| compound | symmetry | method | result |
|---|---|---|---|
| Cu1 F6 Sr1 Zn1 | C2, No. 5 | r2SCAN+U | NN Cu–F separation 1.90 Å; NN Zn–F separation 2.00 Å; NN Sr–F separation 2.43 Å |
| Ga4 Ru2 Sc3 | C2/m, No. 12 | r2SCAN meta-GGA | NN Ru–Ga separation 2.47 Å; NN Sc–Ga separation 2.78 Å |
| As2 O6 Ti1 Zn1 | Cm, No. 8 | r2SCAN meta-GGA | NN As–O separation 1.80 Å; NN Ti–O separation 1.85 Å; NN Zn–O separation 1.92 Å |
| Zr4C2SbTe | P-6m2 | r2SCAN meta-GGA | NN Zr–C separation 2.36 Å; NN Zr–Te separation 2.96 Å; NN Zr–Sb separation 3.01 Å |